Calculated properties

r²SCAN+rVV10 gives a Cl atom (bonded to Si, and to Hf of the surface) of intact adsorbed Si2Cl6 on bare m-HfO2(001) surface (coverage 0.95 per nm²) (remark: the surface is metastable, as it has a lower form; at best metastable, as a reacted form is lower) a Cl–Si bond length of 2.19 angstrom, a Cl–Hf bond length to the surface of 2.71 angstrom and a z coordinate relative to the highest non-hydrogen atom of the slab without adsorbate of 1.5 angstrom.